DFT results

When the O atom (of those within 4 Å) whose 1s level changes most at an O vacancy (charge +2) in amorphous InGaZnO_x (In/Ga/Zn molar ratio 2/1/3) is calculated with LAK with a full core hole on r²SCAN geometries (remark: such values missed their lab check; a learned potential made the glass; some sites include a lasting rearrangement of the glass), the centroid of the O K-edge X-ray absorption spectrum between 528 and 548 eV, broadened by 1 eV, aligned to the experimental peak of ZnO and averaged over the 5 sites where O is coordinated by 1 In, 1 Ga and 2 Zn is 538.55 eV, the centre of gravity of the oxygen K-edge absorption spectrum in the range 528–548 eV (broadened by 1 eV, calibrated to the experimental ZnO peak), mean for the 7 sites with 1 In and 3 Zn nearest neighbours is 538.36 eV, the mean shift of the O K-edge absorption onset relative to the same atom in the defect-free structure (30 sites) is -0.20 eV, the displacement of the oxygen K-edge absorption threshold energy from the same atom's defect-free value, minimum over 30 sites is -1.30 eV, the change in onset energy of an atom's O K-edge absorption on introducing the defect, highest of 30 sites is 0.41 eV and the variability (1 SD) of the O K-edge absorption threshold shift across 30 sites is 0.37 eV.

We ran LAK with a full core hole on r²SCAN geometries on the O atom (of those within 4 Å) whose 1s level changes most at an O vacancy (charge +2) in indium gallium oxide (amorphous, 1 In per 2 Ga) (remark: such values missed their lab check; a learned potential made the glass; some sites include a lasting rearrangement of the glass) and found that its normalized first moment of the O K-edge absorption spectrum over 528–548 eV (1 eV broadening, calibrated to the measured ZnO peak, 8-site average for O bound to 3 Ga) is 538.85 eV, its centre of gravity of the oxygen K-edge absorption spectrum in the range 528–548 eV (broadened by 1 eV, calibrated to the experimental ZnO peak), mean for the 5 sites with 2 In and 1 Ga nearest neighbours is 538.40 eV, its centre of gravity of the oxygen K-edge absorption spectrum in the range 528–548 eV (broadened by 1 eV, calibrated to the experimental ZnO peak), mean for the 6 sites with 2 In and 2 Ga nearest neighbours is 538.65 eV, its centre of gravity of the oxygen K-edge absorption spectrum in the range 528–548 eV (broadened by 1 eV, calibrated to the experimental ZnO peak), mean for the 16 sites with 1 In and 2 Ga nearest neighbours is 538.56 eV, its mean shift of the O K-edge absorption onset relative to the same atom in the defect-free structure (37 sites) is -0.06 eV and its displacement of the oxygen K-edge absorption threshold energy from the same atom's defect-free value, minimum over 37 sites is -1.85 eV.

We ran LAK with a full core hole on r²SCAN geometries on a random O atom in amorphous InGaZnO_x (In/Ga/Zn molar ratio 3/1/1) (without defects) (remark: such values missed their lab check; a learned potential made the glass) and found that its normalized first moment of the O K-edge absorption spectrum over 528–548 eV (1 eV broadening, calibrated to the measured ZnO peak, 9-site average for O bound to 3 In) is 538.25 eV, its centre of gravity of the oxygen K-edge absorption spectrum in the range 528–548 eV (broadened by 1 eV, calibrated to the experimental ZnO peak), mean for the 9 sites with 3 In and 1 Ga nearest neighbours is 538.46 eV, its centre of gravity of the oxygen K-edge absorption spectrum in the range 528–548 eV (broadened by 1 eV, calibrated to the experimental ZnO peak), mean for the 5 sites with 3 In and 1 Zn nearest neighbours is 538.21 eV and its normalized first moment of the O K-edge absorption spectrum over 528–548 eV (1 eV broadening, calibrated to the measured ZnO peak, 6-site average for O bound to 4 In) is 538.21 eV.

We ran r²SCAN with a full core hole on a random O atom in amorphous Ga₂O₃ (a-Ga₂O₃) (without defects) (remark: such values missed their lab check; a learned potential made the glass) and found that its normalized first moment of the O K-edge absorption spectrum over 528–548 eV (1 eV broadening, calibrated to the measured ZnO peak, 56-site average for O bound to 3 Ga) is 538.96 eV and its normalized first moment of the O K-edge absorption spectrum over 528–548 eV (1 eV broadening, calibrated to the measured ZnO peak, 5-site average for O bound to 4 Ga) is 538.96 eV.

When a random O atom in indium gallium oxide (amorphous, 1 In per 5 Ga) (without defects) is calculated with r²SCAN with half a core hole (remark: such values missed their lab check; a learned potential made the glass), the E_centroid (O K-edge XAS, 528–548 eV, 1 eV broadening, calibrated to expt. ZnO peak, avg. of 64 sites) is 539.27 eV, the lowest of 64 site-resolved oxygen K-edge absorption centroids (taken from 528 to 548 eV, spectra broadened by 1 eV and calibrated to the experimental ZnO peak) is 538.74 eV, the centroid energy E_c of the O K-edge X-ray absorption spectrum (integration window 528–548 eV, 1 eV broadening, measured ZnO peak as energy calibrant, largest value for 64 sites) is 540.20 eV, the 1σ of the O K-edge XANES centroid (N = 64 sites) is 0.29 eV, the normalized first moment of the O K-edge absorption spectrum over 528–548 eV (1 eV broadening, calibrated to the measured ZnO peak, 37-site average for O bound to 3 Ga) is 539.41 eV and the centre of gravity of the oxygen K-edge absorption spectrum in the range 528–548 eV (broadened by 1 eV, calibrated to the experimental ZnO peak), mean for the 21 sites with 1 In and 2 Ga nearest neighbours is 539.10 eV.

When the O atom (of those within 4 Å) whose 1s level changes most at an O vacancy (charge +2) in amorphous InGaZnO4 is calculated with r²SCAN with a full core hole (remark: such values missed their lab check; a learned potential made the glass; some sites include a lasting rearrangement of the glass), the centre of gravity of the oxygen K-edge absorption spectrum in the range 528–548 eV (broadened by 1 eV, calibrated to the experimental ZnO peak), mean for the 5 sites with 2 In and 1 Ga nearest neighbours is 538.29 eV and the normalized first moment of the O K-edge absorption spectrum over 528–548 eV (1 eV broadening, calibrated to the measured ZnO peak, 3-site average for O bound to 3 In) is 538.23 eV.

When a hydroxyl's O at interstitial H (charge +1) in amorphous InGaZnO_x (In/Ga/Zn molar ratio 4/2/3) is calculated with r²SCAN with a full core hole (remark: such values missed their lab check; a learned potential made the glass; some sites aren't minima in HSE06; some sites include a lasting rearrangement of the glass), the normalized first moment of the O K-edge absorption spectrum over 528–548 eV (1 eV broadening, calibrated to the measured ZnO peak, 4-site average for O bound to 3 In) is 539.19 eV, the mean shift of the O K-edge absorption onset relative to the same atom in the defect-free structure (24 sites) is 1.81 eV, the displacement of the oxygen K-edge absorption threshold energy from the same atom's defect-free value, minimum over 24 sites is 0.93 eV, the change in onset energy of an atom's O K-edge absorption on introducing the defect, highest of 24 sites is 2.51 eV and the variability (1 SD) of the O K-edge absorption threshold shift across 24 sites is 0.39 eV.

We ran r²SCAN with a full core hole on the O atom (of those within 4 Å) whose 1s level changes most at an O vacancy (charge 0) in amorphous InGaZnO_x (In/Ga/Zn molar ratio 2/1/1) (remark: such values missed their lab check; a learned potential made the glass; some sites may ionize in a larger cell; some sites include a lasting rearrangement of the glass) and found that its lowest of 33 site-resolved oxygen K-edge absorption centroids (taken from 528 to 548 eV, spectra broadened by 1 eV and calibrated to the experimental ZnO peak) is 537.87 eV, its centroid energy E_c of the O K-edge X-ray absorption spectrum (integration window 528–548 eV, 1 eV broadening, measured ZnO peak as energy calibrant, largest value for 33 sites) is 539.02 eV, its 1σ of the O K-edge XANES centroid (N = 33 sites) is 0.28 eV, its centre of gravity of the oxygen K-edge absorption spectrum in the range 528–548 eV (broadened by 1 eV, calibrated to the experimental ZnO peak), mean for the 4 sites with 2 In and 1 Ga nearest neighbours is 538.63 eV and its centroid of the O K-edge X-ray absorption spectrum between 528 and 548 eV, broadened by 1 eV, aligned to the experimental peak of ZnO and averaged over the 6 sites where O is coordinated by 2 In, 1 Ga and 1 Zn is 538.39 eV.